Computed values

| formula | symmetry | system | functional | remark | result |
|---|---|---|---|---|---|
| beta-Si3N4 | P63/m | vacancy of N next to interstitial H, on the N site with 3 Si neighbours at a mean 1.73 Å, net spin 1 μB at charge +1 and 0 μB at charge 0, in a metastable form at charge +1 | DD-r²SCAN | one charge is never the lowest (negative U); such barriers missed their lab check, and real ones can be far lower | Marcus barrier for electron capture in charge state +1 2.27 eV; classical hole-capture energy barrier from the crossing of the configuration-coordinate curves, initial charge 0 0.00 eV; Marcus activation energy for hole capture by the defect in charge state 0 0.01 eV |
| ZnO (zinc oxide) | - | substitutional As impurity at the O site, total magnetization (μB): 2 for q = +1, 1 for q = 0 | HISS | the carrier changes its orbital on the way; such barriers missed their lab check, and real ones can be far lower | Marcus barrier for electron capture in charge state +1 0.26 eV; Marcus activation energy for hole capture by the defect in charge state 0 0.38 eV |
| MgO (magnesium oxide) | - | substitutional vanadium impurity at the Mg site, total magnetization (μB): 1 for q = +2, 2 for q = +1 | r²SCAN | the carrier changes its orbital on the way; such barriers missed their lab check, and real ones can be far lower | Marcus barrier for electron capture in charge state +2 2.17 eV; Marcus activation energy for hole capture by the defect in charge state +1 0.01 eV |
| quartz (silica) | P3221 | F–Mg defect pair (F_O–Mg_Si), total magnetization (μB): 1 for q = 0, 0 for q = -1 | DD-r²SCAN | such barriers missed their lab check, and real ones can be far lower | Marcus activation energy for hole capture by the defect in charge state -1 0.68 eV |
| HfZrO4 | Pc | Ge on Hf's site, net spin 1 μB at charge +1 and 0 μB at charge 0 | HSE | from an extrapolated curve; such barriers missed their lab check, and real ones can be far lower | Marcus barrier for electron capture in charge state +1 2.36 eV |
| 4H-silicon carbide | P63mc | Al–vacancy defect pair (Al_Si–V_C), on the hexagonal site of C and the quasi-cubic site of Si, magnetic moment 0 μB at charge +1 and 1 μB at charge 0, metastable configuration at charge +1 | r²SCAN | such barriers missed their lab check, and real ones can be far lower | Marcus barrier for electron capture in charge state +1 0.26 eV; classical hole-capture energy barrier from the crossing of the configuration-coordinate curves, initial charge 0 0.70 eV; Marcus activation energy for hole capture by the defect in charge state 0 0.70 eV |
| monoclinic hafnium oxide | P21/c | Ba–F defect pair (Ba_Hf–F_O), O site surrounded by 3 Hf atoms averaging 2.08 Å away, m_tot(q = 0) = 1 μB, m_tot(q = -1) = 0 μB | DD-r²SCAN | one charge is never the lowest (negative U); the host also self-traps holes; such barriers missed their lab check, and real ones can be far lower | Marcus activation energy for hole capture by the defect in charge state -1 0.02 eV |
| bixbyite In2O3 | Ia-3 | Na on In's site, on the In site with 6 O neighbours at a mean 2.18 Å, net spin 1 μB at charge -1 and 0 μB at charge -2 | r²SCAN | one charge is never the lowest (negative U); from an extrapolated curve; such barriers missed their lab check, and real ones can be far lower | Marcus barrier for electron capture in charge state -1 0.51 eV |
| GaN (gallium nitride) | - | Li–S defect pair (Li_Ga–S_N), total magnetization (μB): 2 for q = +1, 1 for q = 0 | HISS | such barriers missed their lab check, and real ones can be far lower | Marcus barrier for electron capture in charge state +1 2.00 eV; classical hole-capture energy barrier from the crossing of the configuration-coordinate curves, initial charge 0 0.00 eV; Marcus activation energy for hole capture by the defect in charge state 0 0.00 eV |
| AlN (aluminum nitride) | - | Zn–vacancy defect pair (Zn_Al–V_Al), total magnetization (μB): 2 for q = 0, 3 for q = -1 | DD-r²SCAN | the spin is unsure; may be a broken-symmetry spin state; other motions may carry the capture; the carrier changes its orbital on the way; such barriers missed their lab check, and real ones can be far lower | Marcus activation energy for hole capture by the defect in charge state -1 0.89 eV |
| rutile titanium dioxide | - | substitutional Al impurity at the Ti site, total magnetization (μB): 1 for q = 0, 0 for q = -1 | HSE | depends on the cell's size; from an extrapolated curve; such barriers missed their lab check, and real ones can be far lower | Marcus barrier for electron capture in charge state 0 0.54 eV |
| GaP (gallium phosphide) | - | substitutional Pt impurity at the Ga site, total magnetization (μB): 1 for q = 0, 0 for q = -1 | HSE | the spin is unsure; a lower electronic state was found; such barriers missed their lab check, and real ones can be far lower | Marcus barrier for electron capture in charge state 0 1.62 eV; Marcus activation energy for hole capture by the defect in charge state -1 0.59 eV |